| crystal | space group | case | theory | result |
|---|---|---|---|---|
| C2Ta | P6/mmm, #191 | constrained to the TaB2 lattice | vdW-DF-C09 | density of states within about 0.2 eV of the Fermi energy 0.469 states/eV per atom; average Fermi velocity 8.068 10⁵ m/s |
| AlFe2Hf | Fm-3m, #225 | -1% strain applied along the [110] axis | GGA-PBEsol | density of states within about 0.2 eV of the Fermi energy 1.018 states/eV per atom; average Fermi velocity 2.097 10⁵ m/s; spin polarization ratio near the Fermi energy -70.36 %; largest local magnetic moment (spin contribution) 0.506 μB; strain-induced change in total energy 1.079 meV per atom; uniaxial normal stress (compression negative) -2.656 GPa |